Formula & Space group & System & Functional & Result \\
\hline
In$_2$C & I$\bar{4}$m2 & - & DFT (r2SCAN) & density 5.61 g/cm³; energy above competing phases 819 meV/atom; cohesive energy 3.32 eV/atom; states at Fermi level 0.20 per eV per atom \\
Al$_2$TaO$_5$ & P2$_1$/c & treated as non-magnetic & DFT (r2SCAN) & density 6.54 g/cm³; cohesive energy 6.63 eV/atom \\
La$_4$Cu$_3$WO$_{12}$ & P6$_3$/mmc & - & r2SCAN+U & density 6.20 g/cm³; energy above competing phases 28 meV/atom \\
ErMo3 & Fm-3m & - & DFT (r2SCAN) & density 10.90 g/cm³; energy above competing phases 329 meV/atom; states at Fermi level 1.04 per eV per atom \\